Simulation summary

Q: What does r2SCAN+rVV10 give for the band of the antisymmetric Si-Cl stretch of Cl bonded to Si (one mode per cell) at the reacting site after the step SiCl4 → SiCl3* + Cl* on bare m-HfO<sub>2</sub>(-111) (1.3 nm² cell) (remark: not checked against measurements; the product may have lower forms)?
A: The surface-normal component of the infrared intensity per cell is 8.0 km/mol.

Q: What does HSE06 give for the vacancy–Ca complex (VO–CaAl) in alpha-Al<sub>2</sub>O<sub>3</sub> (space group R-3c) (charge 0, spin 1/2, about C1 symmetry, nucleus: O with 4 Al at 1.87 to 1.98 Å, 3.28 Å from the atom with the most spin)?
A: The PAW-sphere p spin population of the atom is 0.028 electrons.

Q: What does ωB97M-V/SMD//B3LYP-D4 give for the aqueous-phase oxidation of SiH<sub>2</sub>(SiH<sub>3</sub>)-SiH<sub>3</sub> (a model cluster for silicon) by HO<sub>2</sub>⁻ at the Si-Si bond (2 further explicit waters, etchant at 1 mol/L, an alternative to the lowest path found, multistep oxidation) (remark: this method missed its lab check)?
A: The Δ‡G at 25 °C (greatest increase from the reactants or any preceding local minimum) is 58.0 kJ mol⁻¹.

Q: What does r²SCAN give for a Zn atom (bonded to 4 O; 3.98 Å from the defect) at an O vacancy (charge +2; the missing O was bonded to 3 In and 1 Zn; nearest metals In at 2.5 Å, In at 2.6 Å, Zn at 2.7 Å, In at 2.9 Å and In at 3.4 Å) in In-Ga-Zn oxide (amorphous, 3:1:1 metal atomic ratio) (remark: not checked against measurements; a learned potential made the glass; without the cell's charged background, about 0.2 eV higher per unit of positive charge; with the core hole its sign may differ)?
A: The initial-state ΔBE(Zn 1s) vs. the Zn mean in the defect-free film is 0.21 eV and the initial-state zinc 1s core-electron binding energy minus that of the same atom without the defect is 0.35 eV.

Task: estimate the r²SCAN result for C substituting for Si at the metastable form of the coincidence interface of Si-terminated NiSi2(111) with N-terminated TiN(111) (one solute atom per 0.88 nm², matched at 7:12 surface cells, rotated by 10.9°, TiN strained by -2.8% and -2.8%) (remark: this method missed its lab check; an idealized interface, with no sites tried inside the TiN; the clean interface may be only metastable; the conductor would break within itself first; the fracture surfaces are metastable).
Answer: Rice-Wang change in work of separation per solute atom, solute on the NiSi<sub>2</sub> fracture surface (negative if embrittling) 0.42 eV and change in work of separation per unit area, solute on the NiSi<sub>2</sub> fracture surface 0.08 J m⁻²

Q: What does r²SCAN give for an O atom (bonded to 1 Ga and 2 Zn; 3.77 Å from the defect) at interstitial H (charge +1; as a hydroxyl; nearest metals Ga at 2.5 Å, Zn at 2.6 Å, Ga at 3.2 Å, Zn at 3.3 Å and Ga at 3.3 Å) in a-Ga-Zn-O (cation ratio Ga:Zn = 2:1) (remark: not checked against measurements; a learned potential made the glass; includes a lasting rearrangement of the glass; without the cell's charged background, about 0.2 eV higher per unit of positive charge; with the core hole its sign may differ)?
A: The initial-state ΔBE(O 1s) vs. the O mean in the defect-free film is 0.13 eV and the initial-state oxygen 1s core-electron binding energy minus that of the same atom without the defect is -0.08 eV.

Task: estimate the rev-vdW-DF2 result for Si2Cl6 adsorbed on Ni-terminated δ-Ni2Si(100) (axes b < a < c) precovered with 3.8 Cl per nm² (1.05 nm² cell) (remark: this method missed its lab check on clean surfaces; the layer rearranges into a higher form than its reference, and a lower one may exist).
Answer: surface binding energy of the adsorbate, E<sub>b</sub> (negative if bound) -1.23 eV and adsorption energy relative to that on the clean surface (positive = destabilized) -0.13 eV

Task: estimate the RPBE//r2SCAN+rVV10 result for the etch step (*O)3Si(OH) + HF(g) + H2O(g) → (*O)3SiF + H2O(g) + H2O(g) (HF replacing OH, with H2O as the proton's relay) on amorphous SiO2 with 1.4 free OH per nm² (at the Si that starts bonded to O at 1.62, O at 1.63, O at 1.65 and O at 1.66 Å, whose 1.62 Å bond breaks, 1.45 nm² cell) (remark: not checked against measurements; one patch of a glass that a learned potential made; one site of one small amorphous model; the surface is metastable, as it has a lower form).
Answer: simultaneous adsorption energy of both reactant molecules (below zero when bound) -0.62 eV, reaction energy from separated reactants to separated products -0.44 eV, reaction energy from separated reactants to adsorbed products -0.51 eV and product desorption energy (total for both gas molecules) 0.07 eV

Q: What does PBEsol ΔSCF on HSE06 geometries give for a Zn atom (bonded to 4 O at 1.89 to 2.08 Å and 1 F at 2.18 Å; bonded to the added F; 6.6 Å into the amorphous InGaZnO4 from the interface) at Sn on Ga's site with added F (charge 0; 5.0 Å into the amorphous InGaZnO4 from the interface) in a stack of amorphous InGaZnO<sub>4</sub> capped with amorphous SiO<sub>2</sub> (model no. 2) (remark: atoms' shifts narrowly missed their lab check; one small model of the interface)?
A: The Zn 2p core-level shift relative to the same atom in the defect-free structure is -0.24 eV, the Zn 2p chemical shift due to initial-state effects, relative to the same atom in the defect-free system is -0.39 eV and the Zn 2p ΔBE, final-state part (with defect minus without, same atom) is 0.15 eV.

Task: estimate the r²SCAN result for the P–Ca complex (PN–CaGa) in wurtzite GaN (space group P6<sub>3</sub>mc) (net spin 1 μB at charge +2 and 0 μB at charge +1, in a metastable form at charge +1) (remark: it has rearranged away from the named sites; one charge is never the lowest (negative U); such barriers missed their lab check, and real ones can be far lower).
Answer: electron capture barrier E<sub>b</sub> (classical, CCD, initial charge state q = +2) 0.78 eV, Marcus electron-capture barrier, q = +2 0.91 eV, classical hole-capture energy barrier from the crossing of the configuration-coordinate curves, initial charge +1 0.03 eV and Marcus barrier for valence-band hole capture by the +1 charge state 0.04 eV

Q: What does HSE06 ΔSCF on r2SCAN geometries give for C on O's site next to Sr on Zr's site in monoclinic ZrO2 (space group P21/c) (charge 0, on the O site with 3 Zr at 2.05 to 2.16 Å, atom: C with 2 O at 1.46 to 1.57 Å, 3 Zr at 2.18 to 2.45 Å and 1 Sr at 2.76 Å, part of the defect) (remark: such values missed their lab check)?
A: The C 1s core-level binding energy shift relative to interstitial C in charge state +4 is -6.77 eV.

Task: estimate the result of a mean-field microkinetic model on RPBE//rev-vdW-DF2 (worse than guessing on published processes) for Rh growth on Rh(100) by thermal ALD with alternating pulses of Rh(C<sub>2</sub>H<sub>4</sub>)<sub>2</sub>(acac) and H<sub>2</sub> (doses: 10 Pa for 2 s then 100 Pa for 10 s, with 5 s purges, acac: acetylacetonate) (remark: this model missed its lab check; the model has no sink for the precursor's carbon, so any that stays limits growth; no growth of Rh; that may be false, as this functional puts deposition too far uphill).
Answer: net growth per cycle of rhodium at a deposition temperature of 100 °C 0.00 atoms/nm², net growth per cycle of rhodium at a deposition temperature of 200 °C 0.00 atoms/nm², net growth per cycle of rhodium at a deposition temperature of 300 °C 0.00 atoms/nm² and net growth per cycle of rhodium at a deposition temperature of 400 °C 0.00 atoms/nm²

Task: estimate the RPBE result for a single C adatom on Fe(100).
Answer: closest Fe separation at the energetically most favourable adsorption site 1.95 Å, vertical adatom height in the most favourable adsorption site, referenced to the clean surface's outermost atom 0.44 Å, Bader partial charge at the energetically preferred site -1.16 e and unsigned Hirshfeld spin moment of the adatom in its ground-state adsorption site 0.16 Bohr magnetons

Q: What does HSE06 give for Sc on the Si site (ScSi) in 3C-SiC (space group F-43m) (net spin 1 μB at charge 0 and 0 μB at charge -1) (remark: from an extrapolated curve; such barriers missed their lab check, and real ones can be far lower)?
A: The classical hole-capture energy barrier from the crossing of the configuration-coordinate curves, initial charge -1 is 0.02 eV.

Q: What does rev-vdW-DF2 give for atomic H coadsorbed with a pre-existing O adlayer (14.8 atoms nm⁻²) on Si-terminated Mo<sub>3</sub>Si(110) (1.35 nm² cell) (remark: the surface itself rearranges; the layer rearranges into a higher form than its reference, and a lower one may exist; the layer has a lower arrangement that the search missed)?
A: The shortest adsorbate-to-substrate H–Si bond distance is 1.47 Å.

Q: What does optB86b-vdW give for an antiparallel bilayer of H-WTe2 on ZrS2 in AbC BaB stacking (sites lettered from the bottom, anions in capitals, strained to a common lattice) (remark: not checked against measurements; rough, as the gap is nearly or fully closed; sensitive to the choice of valence shells)?
A: The energy relative to AbC AcA stacking is 34.39 meV per unit cell and the interlayer distance between facing atomic planes is 3.289 Å.

Q: What does r²SCAN give for La on the Zr site (LaZr) in ordered Hf<sub>0.5</sub>Zr<sub>0.5</sub>O<sub>2</sub> (space group Pc) (net spin 3 μB at charge +2 and 2 μB at charge +1) (remark: the same atoms are lower as another defect; the spin is unsure; one charge would lose its carrier to a band; such energies were too low in their lab check)?
A: The vertical optical emission energy, conduction band to defect, charge +2 before capture is 3.75 eV.

Task: estimate the B3LYP-D4/C-PCM result for the fourth transition structure for aqueous-phase cleavage of Si-O in Si(OH)F<sub>2</sub>-OSiH<sub>3</sub> by F⁻ ion, as a cluster model of SiO<sub>2</sub> (4 further explicit waters, etchant at 1 mol/L, associative path; at this point: H transfer).
Answer: internuclear distance of the scissile Si–O bond to the leaving group 1.846 Å and imaginary-mode frequency ν<sub>i</sub> (magnitude) 379 cm^-1

Task: estimate the r2SCAN+rVV10 result for a surface Cu atom (bonded to H and 7 Cu; 0.1 Å above the adsorbate-free surface's top heavy atom; one of 2 alike) beside the adsorbed product of the step NH3 → NH2* + H* (NH3 dissociates at a bond to H) on Cu(110) (clean surface) (coverage 0.93 per nm²) (remark: the product may have lower forms).
Answer: r(Cu-H) 1.64 Å, shortest Cu–Cu bond 2.45 Å and maximum Cu–Cu bond length 2.54 Å

Q: What does r2SCAN on r2SCAN+rVV10 geometries give for an Al atom (in C4H10Al; bonded to 2 C, and to 2 N of the surface) of reacted AlEt3 (split into C4H10Al (on Al and N) and C2H5 (on Al)) on clean (10-10)-oriented AlN surface (coverage 1.08 per nm²) (remark: other products may be lower)?
A: The Bader effective charge of aluminum in the ground state is 2.32 e, the Bader charge on Al in the core-hole state, including the charge of the hole is 2.33 e and the increase in the adsorbate's Bader electron population with the core hole (an overestimate of the charge transfer) is 0.42.

Q: What does PBEsol give for the band of the rock of CH3 bonded to C (mixed with the rock of CH3 bonded to N; C-C stretch of CH3 bonded to C; the highest in wavenumber of 3 such; 2 modes per cell) at the reacting site after the step Ge-H* + Hf(NEtMe)4 → Ge-Hf(NEtMe)3* + HNEtMe on Ge(100)-(2×1), with one H on each dimer atom (1.3 nm² cell) (remark: not checked against measurements; the product may have lower forms; rough, from few k-points)?
A: The in-plane infrared intensity I<sub>x</sub> + I<sub>y</sub> per cell is 7.3 km/mol.

Q: What does HSE06 give for Cd on the In site (CdIn) in c-In<sub>2</sub>O<sub>3</sub> (charge 0, spin 1/2, on the In site with 6 O at a mean 2.19 Å, about C2 symmetry, nucleus: Cd with 6 O at 2.14 to 2.35 Å, part of the defect, 2.14 Å from the atom with the most spin) (remark: the isotropic part lacks core polarization)?
A: The A<sub>iso</sub>(¹¹¹Cd) is 641 MHz and the axial part (A∥ − a<sub>iso</sub>)/2 of the cadmium-111 hyperfine interaction is 50.9 MHz.

Q: What does r2SCAN+rVV10//rev-vdW-DF2 give for the reaction Ir(hfac)(CO)2* → Ir(CO)2* + hfac* on Ir(100) (hfac: hexafluoroacetylacetonate) (remark: the same calculation in rev-vdW-DF2 missed its lab check; the barrier may be too low, as DFT didn't follow the whole path; it probably has a faster way to split)?
A: The transition-state energy relative to the adsorbed reactant is 1.06 eV and the energy of the activated complex relative to the reactant in the gas phase is -3.18 eV.

Task: estimate the harmonic transition-state theory on rev-vdW-DF2 result for the reaction Ni(CO)2* → Ni(CO)* + CO* on Al-terminated NiAl(100) (remark: this method missed its lab check on barriers).
Answer: log10 of the forward rate coefficient in s⁻¹ at 200 °C 5.2, log10 of the forward rate coefficient in s⁻¹ at 300 °C 6.6, log10 of the forward rate coefficient in s⁻¹ at 400 °C 7.5 and common logarithm of the rate constant of the back reaction in s⁻¹ per site, at 300 °C and unit coverages 5.1

Task: estimate the PBEsol result for a single Rh adatom at a close-packed step of Nb(110) (remark: the same calculation in r2SCAN+rVV10 missed its lab check on metal adatoms).
Answer: E<sub>ads</sub>(step foot) relative to the gas-phase atom (negative = exothermic) -7.490 eV

Task: estimate the ωB97M-V/SMD//B3LYP-D4 result for the aqueous oxidation of the Si-Si bond of SiF-Si at a corner of a ten-atom cage cut from silicon and capped with H, as on a (111) face (a cluster model of silicon) by H2SO5 (3 further explicit waters, etchant at 1 mol/L, its parts already together, one-step oxidation) (remark: this method missed its lab check).
Answer: free energy of the pre-reaction complex with respect to the isolated reactants at 25 °C 26.5 kJ mol⁻¹, G<sub>TS</sub> − G<sub>reactants</sub> (separated reactants) for making 2 Si-O bonds, breaking Si-Si and O-O and transferring 2 H, at 25 °C 113.0 kJ mol⁻¹ and G<sub>rel</sub> of the product complex (25 °C, reference: infinitely separated reactants) -475.9 kJ mol⁻¹

Task: estimate the r2SCAN on HSE06 geometries result for Al on the B site (AlB) in h-BN (at the measured lattice, charge -1, spin 1/2, about Cs symmetry, nucleus: N with 2 B at 1.41 Å and 1 Al at 1.79 Å, 3.34 Å from the atom with the most spin) (remark: this charge is never the stable one; in a test radical the isotropic part was over 25% off the all-electron value).
Answer: isotropic ¹⁴N hfcc 13.5 MHz and ¹⁴N anisotropic hyperfine constant b (A∥ = a + 2b) 2.73 MHz

Q: What does rev-vdW-DF2 give for the reaction Ni(CH2CHCH2)(Cp)* + O* → Ni(CH2CHCH2)* + cyclo[CH(O)CHCHCHCH]* on Ni(111) (remark: this method missed its lab check; the path may rise further; a lower minimum lies just before the saddle; only an estimate, as no saddle converged)?
A: The activation barrier with respect to the separately adsorbed reactants is 0.33 eV.

Q: What does LAK on r2SCAN geometries give for a Ga atom (bonded to 4 O; 3.48 Å from the defect) at an O vacancy holding one H (charge -1; as H on metal; the missing O was bonded to 1 In, 2 Ga and 1 Zn; nearest metals Ga at 1.8 Å, In at 1.9 Å, Ga at 2.3 Å, Zn at 2.3 Å and Ga at 3.5 Å) in In-Ga-Zn oxide (amorphous, 3:2:1 metal atomic ratio) (remark: such values missed their lab check; a learned potential made the glass; metals trap two of the electrons, and in HSE06 such forms are almost never as stable as charge +1)?
A: The ⁷¹Ga QCC (C_Q) is -11.6 MHz.

Q: What does RPBE give for the asymmetric 37° grain boundary (-3 1 5)/(7 -3 -8) in L10 TiAl (remark: not checked against measurements; sensitive to the k-points)?
A: The γ<sub>GB</sub> is 1.18 J m⁻².

Q: What does RPBE//rev-vdW-DF2 give for the reaction SiCH3* + H* → CH4* + Si* on Mo/Si-terminated tetragonal MoSi2(110) (remark: not checked against measurements)?
A: The reaction energy with each species adsorbed separately is 0.06 eV.

Task: estimate the r2SCAN ΔSCF result for an In atom (neighbours O at 2.13, 2.17, 2.27 and 2.34 Å; H at 1.84 and 1.87 Å; nearest metal In at 2.96 Å; 1.81 Å from the defect) at an O vacancy holding two H (charge 0; as two H on metals; the missing O was bonded to 2 In and 1 Ga; nearest metals In at 1.8 Å, In at 2.1 Å, Ga at 2.9 Å, In at 3.2 Å and In at 3.5 Å) in In-Ga-Zn oxide (amorphous, 10:1:1 metal atomic ratio) (remark: not checked against measurements; a learned potential made the glass).
Answer: XPS chemical shift ΔE<sub>b</sub> of the In 3d level relative to its mean in the defect-free film 0.07 eV